Computed values

| compound | symmetry | system | method | remark | result | experiment |
|---|---|---|---|---|---|---|
| rhombohedral MgVC2O6 | #148 | - | HSE06 | - | electronic permittivity 2.95; refractive index 1.72; birefringence 0.206; reflectance below the gap 0.070; electronic polarisability 8.98 Å³ per formula unit | - |
| trigonal Ba3SeS2 | #164 | electrons as charge carriers | r2SCAN + SOC | - | Seebeck coefficient at 600 K (doping 1e+18 per cm³) -592 μV/K; Seebeck coefficient at 600 K (doping 1e+19 per cm³) -394 μV/K; Seebeck coefficient at 600 K (doping 1e+20 per cm³) -204 μV/K; Seebeck coefficient at 600 K (doping 1e+21 per cm³) -64 μV/K | - |
| orthorhombic RhPtCuS4 | #74 | - | r2SCAN | - | highest phonon frequency 389 cm-1; mean phonon frequency 246 cm-1; Debye temperature of the mean phonon frequency 473 K; widest phonon gap 28 cm-1; zero point energy 45.8 meV/atom; isochoric specific heat at 298 K 0.313 J/(g K) | - |
| tetragonal TbAsO4 (terbium arsenate) | #141 | - | r2SCAN | - | electron Frohlich coupling 1.98; electron polaron binding 124 meV; electron polaron mass 0.67 m_e; mean longitudinal polar phonon 61 meV | - |
| monoclinic Cu5LaBa2S6 | #12 | - | r2SCAN | - | rms displacement at 298 K (Cu, a) 0.135 Å; rms displacement at 298 K (Cu, b) 0.125 Å; rms displacement at 298 K (Cu, c) 0.115 Å; rms displacement at 298 K (S, a) 0.098 Å; rms displacement at 298 K (S, b) 0.091 Å; rms displacement at 298 K (S, c) 0.097 Å | - |
| tetragonal Ag3SbO4 | #91 | - | r2SCAN + SOC | The undoped crystal's own electrons and holes change the coefficient by 10 μV/K or more up to 10¹⁹ per cm³ at 300 K, up to 10²⁰ at 600 K and up to 10²¹ at 900 K, and the second set's often at heavier doping and lower temperature too. Those values, of which some even have their sign reversed, hang on the gap, and on giving electrons and holes the same relaxation time. r2SCAN usually makes a gap too narrow. HSE06 gives these bands a gap of 1.04 eV | undoped conductivity over relaxation time (a, 300 K) 0.028 ×10¹⁸ per Ω m s; undoped conductivity over relaxation time (a, 600 K) 0.76 ×10¹⁸ per Ω m s; undoped conductivity over relaxation time (a, 900 K) 2.7 ×10¹⁸ per Ω m s; undoped conductivity over relaxation time (c, 300 K) 0.035 ×10¹⁸ per Ω m s; undoped conductivity over relaxation time (c, 600 K) 0.90 ×10¹⁸ per Ω m s; undoped conductivity over relaxation time (c, 900 K) 3.0 ×10¹⁸ per Ω m s | - |
| monoclinic RhCaF5 | #15 | - | r2SCAN + SOC | The undoped crystal's own electrons and holes change the coefficient by 10 μV/K or more up to 10¹⁹ per cm³ at 900 K, and the second set's often at heavier doping and lower temperature too. Those values, of which some even have their sign reversed, hang on the gap, and on giving electrons and holes the same relaxation time. r2SCAN usually makes a gap too narrow. HSE06 gives these bands a gap of 3.11 eV; The holes are so heavy that they may hop rather than move in bands, which the calculation assumes | undoped conductivity over relaxation time (best conducting, 600 K) 0.00036 ×10¹⁸ per Ω m s; undoped conductivity over relaxation time (best conducting, 900 K) 0.033 ×10¹⁸ per Ω m s; undoped conductivity over relaxation time (second, 600 K) 1.5e-05 ×10¹⁸ per Ω m s; undoped conductivity over relaxation time (second, 900 K) 0.0011 ×10¹⁸ per Ω m s; undoped conductivity over relaxation time (third, 600 K) 6.8e-06 ×10¹⁸ per Ω m s; undoped conductivity over relaxation time (third, 900 K) 0.00052 ×10¹⁸ per Ω m s | - |
| orthorhombic HoSeO3Cl | #62 | - | r2SCAN | - | highest phonon frequency 911 cm-1; highest longitudinal phonon frequency at gamma 911 cm-1; mean phonon frequency 306 cm-1; Debye temperature of the mean phonon frequency 588 K; widest phonon gap 98 cm-1; zero point energy 57.0 meV/atom | - |
| monoclinic V4SnO12 | #5 | - | r2SCAN | - | isochoric specific heat at 298 K 0.587 J/(g K) | - |
| wurtzite BeS | P63mc | - | r2SCAN | - | volume 14.5 Å³/atom | - |
| hexagonal ordered Sr0.5Ca0.5As | #189 | - | r2SCAN+rVV10 | - | formation energy -1.29 eV/atom | - |
| tetragonal InLa5S8 | #82 | - | r2SCAN | - | rms displacement along one axis at 298 K (La) 0.093 Å; rms displacement along one axis at 298 K (In) 0.134 Å; rms displacement along one axis at 298 K (S) 0.100 Å | - |
| BiMgO(AsO4) | P-1 | - | r2SCAN | - | nearest neighbours (As–O) 1.67 Å; nearest neighbours (Mg–O) 2.03 Å; nearest neighbours (Bi–O) 2.10 Å | - |
| Cu2MgSiSe2S2 | C2 | - | r2SCAN | without LO-TO splitting | highest zone-center phonon frequency 484 cm-1 | - |
| CuGe2P3 | Cc | - | r2SCAN | - | highest phonon frequency 405 cm-1; highest longitudinal phonon frequency at gamma 405 cm-1; mean phonon frequency 247 cm-1; Debye temperature of the mean phonon frequency 475 K; widest phonon gap 91 cm-1; zero point energy 46.0 meV/atom | CuGe2P3 (sphalerite, F-43m): Debye temperature 710 K (calorimetric, high-temperature limit, approximate, from heat capacity at 180-550 K, heat flow calorimetry) |
| orthorhombic SrSF | #64 | - | r2SCAN | - | energy above hull 13 meV/atom; cohesive energy 4.80 eV/atom; density 3.82 g/cm³ | - |
| tetragonal ordered ZnSn0.5Si0.5P2 | #82 | - | r2SCAN | - | rms displacement along one axis at 298 K (Zn) 0.096 Å; rms displacement along one axis at 298 K (Sn) 0.083 Å; rms displacement along one axis at 298 K (Si) 0.079 Å; rms displacement along one axis at 298 K (P) 0.082 Å | - |
| tetragonal SrCo2V2O8 (strontium cobalt vanadate) | #110 | at 600 kelvin | r2SCAN+U | - | cubic forces at classical thermal displacements percent of harmonic 21; four phonon percent of heat carrying phonons scattering 18; tunnelling percent of conductivity 64 | - |
| orthorhombic In2Te3 (indium(III) telluride) | #44 | hole-type charge carriers | HSE06 + SOC | - | Seebeck coefficient at 900 K (doping 1e+18 per cm³) 529 μV/K; Seebeck coefficient at 900 K (doping 1e+19 per cm³) 428 μV/K; Seebeck coefficient at 900 K (doping 1e+20 per cm³) 236 μV/K; Seebeck coefficient at 900 K (doping 1e+21 per cm³) 68 μV/K | - |
| triclinic Y2SiO7C | #2 | - | HSE06 | - | electronic permittivity 3.18; refractive index 1.78; birefringence 0.083; reflectance below the gap 0.079; electronic polarisability 12.6 Å³ per formula unit | refractive index 1.824 (iimoriite, at 589 nm, triclinic mineral) |
| cubic Ir7Mg4As6 | #229 | - | r2SCAN | - | mean on site force constant (Mg) 66 N/m; mean on site force constant (Ir) 175 N/m; mean on site force constant (As) 196 N/m | - |
| rhombohedral YCrB2O6 | #148 | - | r2SCAN+U | - | energy above hull 14 meV/atom; density 4.21 g/cm³ | - |
| Li3PS4 | Pmn21 | at 600 K | r2SCAN | - | median free path (heat carriers) 22 nm; median speed (heat carriers) 2.5 km/s; median lifetime (heat carriers) 7.7 ps | - |
| BaMnF4 | Cmc21 | - | r2SCAN+U | - | mean phonon frequency (Ba) 97 cm-1; mean phonon frequency (Mn) 210 cm-1; mean phonon frequency (F) 237 cm-1 | - |